Calculated properties

According to MS-PBEl, VSn2PtSe8 (space group P3m1) (+1.6% uniaxial strain along [0001]) has a mean density of states in a window of roughly ±0.4 eV centred on EF of 0.262 states/eV per atom, an electron spin polarization in an energy window around EF of 52.59 % and a maximum atom-resolved spin moment of 1.723 μ_B.
According to DFT-PBEsol, Co5Mn2Si (space group No. 55) (remark: doubtful: it relaxed to a cell whose proportions differ from the given one's by over 8%) has a mean density of states in a window of roughly ±0.4 eV centred on EF of 1.105 states/eV per atom, an electron spin polarization in an energy window around EF of 39.21 % and a maximum atom-resolved spin moment of 2.384 μ_B.
At the DFT-PBEsol level, Cu4ScZr3 (space group No. 139) (I4/mmm ordering, 42% unlike pairs) shows a mean density of states in a window of roughly ±0.4 eV centred on EF of 1.098 states/eV per atom and an energy per atom referenced to the P4/mmm atomic arrangement of 6.301 meV per atom.
At the vdW-DF2 level, AgCuIn6Ni4 (space group No. 10) (+2.4% axial strain in the [100] direction) shows a mean density of states in a window of roughly ±0.4 eV centred on EF of 0.459 states/eV per atom.